DFT results

compound, case, method, remark, C_Q(¹⁷O) [MHz]
reduced-density amorphous InGaZnO₄ (ρ = 5.24 g cm⁻³), "O atom (bonded to 1 In, 1 Ga and 1 Zn; 3.69 Å from the defect) at an O vacancy (charge +2; the missing O was bonded to 1 Ga and 2 Zn; nearest metals Zn at 2.1 Å, Zn at 3.1 Å, Zn at 3.3 Å, Zn at 3.4 Å and In at 3.4 Å)", LAK on r2SCAN geometries, such values missed their lab check; a learned potential made the glass; includes a lasting rearrangement of the glass, 4.05